Computed values

At the LDA (VWN) level, Pb on the Ge site in L12 GeNi3 (1 in 8) shows a density of states within about 0.4 eV of the Fermi level of 0.729 states/eV per atom.
According to r2SCAN, Al on the Zn site (site 1 of 3) in La2MgSi3Zn4 [C222, no. 21] (1 in 12) has a density of states within about 0.4 eV of the Fermi level of 0.344 states/eV per atom.
At the rev-vdW-DF2 level, Hf3Ta2S6Se4 [Cm] shows a density of states within about 0.4 eV of the Fermi level of 0.320 states/eV per atom.
At the HSE06 level, a neutral Sr monovacancy (5-fold site) in BiGa5Sr5 [P-6m2, no. 187] (33-atom cell) shows a density of states within about 0.4 eV of the Fermi level of 0.284 states/eV per atom.
According to LDA, a neutral Ge vacancy in ZrCuGaGe [P4/nmm] (32-atom cell) has a density of states within about 0.4 eV of the Fermi level of 0.546 states/eV per atom.
According to r2SCAN+D3(BJ)-ATM+SOC, a neutral Au monovacancy (12-fold site) in Au9LaZn3 [P-1, no. 2] (26-atom cell) has a density of states within about 0.4 eV of the Fermi level of 0.331 states/eV per atom.
At the r2SCAN level, a neutral Ni-on-As antisite in As2Ca6Ni [P-62m, no. 189] (27-atom cell) shows a density of states within about 0.4 eV of the Fermi level of 0.482 states/eV per atom.
At the r2SCAN level, CrIn2Se4 [Imma, no. 74] shows a density of states within about 0.4 eV of the Fermi level of 0.290 states/eV per atom, a spin polarisation near the Fermi level of 44.07 % and a largest spin moment on one atom of 3.524 μB.
According to PBEsol, Au on the Ta site in C40 Si2Ta [P6_422, no. 181] (5.56% Au) has a density of states within about 0.4 eV of the Fermi level of 0.310 states/eV per atom.
According to HSEsol, W on the Ti site (site 3 of 3) in MgN6Ti5 [C2/m, no. 12] (1 in 15) has a density of states within about 0.4 eV of the Fermi level of 0.225 states/eV per atom.
At the PBEsol level, a neutral S interstitial in In5S8 [I-4m2, no. 119] (26-atom cell) shows a density of states within about 0.4 eV of the Fermi level of 0.080 states/eV per atom.
According to rev-vdW-DF2, a neutral C-on-Si antisite (next to 1 C) in CGeSi4 [Imm2, no. 44] (30-atom cell) has a density of states within about 0.4 eV of the Fermi level of 0.026 states/eV per atom.
According to LDA, GaInPd4ScZn [Immm, no. 71] has a density of states within about 0.4 eV of the Fermi level of 0.387 states/eV per atom.
At the PBEsol level, Ca3Ir2Sr2 [P-1, no. 2] shows a density of states within about 0.4 eV of the Fermi level of 0.474 states/eV per atom.
According to r2SCAN, Mg2O8OsRu [P2, no. 3] (remark: doubtful) has a density of states within about 0.4 eV of the Fermi level of 0.330 states/eV per atom, a spin polarisation near the Fermi level of -16.84 %, a largest spin moment on one atom of 1.698 μB and an energy of mixing from MgRuO4 and MgOsO4 in the P2/c structure of -52.22 meV/atom.
At the PBEsol level, a neutral Cu-on-Ti antisite (next to 8 Al and 4 Ti) in Al3Cu2Ti5 [P-1, no. 2] (30-atom cell) shows a density of states within about 0.4 eV of the Fermi level of 0.891 states/eV per atom.